Simulation summary

1. tetragonal Ge2Ni11Te4 [P4mm, no. 99], under biaxial strain of +2% in the (001) plane: rVV10 lattice constant a 3.834 angstrom, unit-cell edge length c 18.68 angstrom, volumetric mass density 7.871 g/cm^3, nearest-neighbor distance averaged over all atoms 2.521 angstrom, shortest center-to-vertex distance in the Te coordination polyhedron 2.529 angstrom, longest Te bond length in the first coordination shell 2.712 angstrom
2. orthorhombic ordered GeS0.5Se0.5 [Pmc2_1, no. 26], under biaxial strain of -1.5% in the (001) plane: rev-vdW-DF2 lattice constant a 3.730 angstrom, unit-cell parameter b 4.286 angstrom, unit-cell edge length c 10.83 angstrom, volumetric mass density 4.918 g/cm^3, nearest-neighbor distance averaged over all atoms 2.482 angstrom, shortest center-to-vertex distance in the S coordination polyhedron 2.441 angstrom